CsCrUO6 in P21/c by r2SCAN+U → first-neighbor distance r(Cr–O) 1.58 angstrom, first-neighbor distance r(U–O) 1.81 angstrom, first-neighbor distance r(Cs–O) 3.03 angstrom
MoAt₃ in P6₃/mcm by r2SCAN+rVV10 → first-neighbor distance r(Mo–At) 2.89 angstrom
VFeNaTe₃ in P2₁/m by DFT (r2SCAN) → first-neighbor distance r(Fe–Te) 2.60 angstrom, first-neighbor distance r(V–Te) 2.76 angstrom, first-neighbor distance r(Na–Te) 3.19 angstrom
Ba₃B₂N₄ in Immm by DFT (r2SCAN) → first-neighbor distance r(B–N) 1.34 angstrom, first-neighbor distance r(Ba–N) 2.83 angstrom, first-neighbor distance r(Ba–B) 2.85 angstrom